Calculated properties

Task: estimate the DD-PBE0 on HSE06 geometries result for Cr replacing B in c-BN (charge -2, spin 5/2, about Td symmetry, nucleus: N with 4 B at 1.56 to 1.57 Å, 4.69 Å from the atom with the most spin, mean of 4 alike).
Answer: ¹⁴N isotropic hyperfine coupling constant 0.68 MHz, ¹⁴N dipolar HFCC A_dip (A∥ = A_iso + 2A_dip) 0.04 MHz, e²Qq/h (¹⁴N) 0.06 MHz and Voronoi atomic spin population ρ 0.001 electrons

Q: What does r2SCAN on HSE06 geometries give for a N vacancy defect next to In replacing Ga in wurtzite GaN (P6_3mc) (charge 0, spin 1/2, about Cs symmetry, nucleus: N with 4 Ga at 1.93 to 1.95 Å, 1.95 Å from the atom with the most spin) (remark: in a test radical the isotropic part was over 25% off the all-electron value)?
A: The ¹⁴N isotropic hyperfine coupling constant is 38.5 MHz and the ¹⁴N dipolar HFCC A_dip (A∥ = A_iso + 2A_dip) is 4.04 MHz.

Task: estimate the DD-PBE0 on HSE06 geometries result for Sr on Al's site in wurtzite AlN (P63mc) (charge +1, spin 1, about Cs symmetry, nucleus: N with 3 Al at 1.90 to 1.94 Å and 1 Sr at 2.30 Å, with the most spin, mean of 2 alike).
Answer: ¹⁴N isotropic hyperfine coupling constant 12.0 MHz, ¹⁴N dipolar HFCC A_dip (A∥ = A_iso + 2A_dip) 18.1 MHz, e²Qq/h (¹⁴N) 5.06 MHz and Voronoi atomic spin population ρ 0.765 electrons